First-principles data

1. TiAl<sub>3</sub> (#139), solute In atoms, chemical-potential range limited by precipitation of the pure elements or by vacancies forming spontaneously, without other compounds as competing phases: optB86b-vdW on r2SCAN geometries (remark: the same calculation in r2SCAN missed its lab check; this route is in doubt) equilibrium activation energy for diffusion by the Al vacancy mechanism, relative to its most stable site (Ti-rich limit) 2.47 eV, equilibrium activation energy for diffusion by the Al vacancy mechanism, relative to its most stable site (Al-rich limit) 3.01 eV
2. Al3Sc (Pm-3m), dissolved Mg, rich limits set by the pure elements or spontaneous vacancies, ignoring other compounds: PBEsol on r2SCAN geometries (remark: the same calculation in r2SCAN missed its lab check) equilibrium activation energy for diffusion by the Al vacancy mechanism, relative to its most stable site (Al-rich limit) 2.74 eV, equilibrium activation energy for diffusion by the Al vacancy mechanism, relative to its most stable site (Sc-rich limit) 1.98 eV
3. NiAl (#221), solute Ag atoms, chemical-potential range limited by precipitation of the pure elements or by vacancies forming spontaneously, without other compounds as competing phases: r2SCAN (remark: this method missed its lab check) equilibrium activation energy for diffusion by the Al vacancy mechanism, relative to its most stable site (Ni-rich limit) 3.00 eV, equilibrium activation energy for diffusion by the Al vacancy mechanism, relative to its most stable site (Al-rich limit) 4.95 eV
4. CuAl<sub>2</sub> (#140), solute Mg atoms, chemical-potential range limited by precipitation of the pure elements or by vacancies forming spontaneously, without other compounds as competing phases: optB86b-vdW on r2SCAN geometries (remark: the same calculation in r2SCAN missed its lab check; this route is in doubt) equilibrium activation energy for diffusion by the Al vacancy mechanism, relative to its most stable site (Cu-rich limit) 1.60 eV, equilibrium activation energy for diffusion by the Al vacancy mechanism, relative to its most stable site (Al-rich limit) 1.84 eV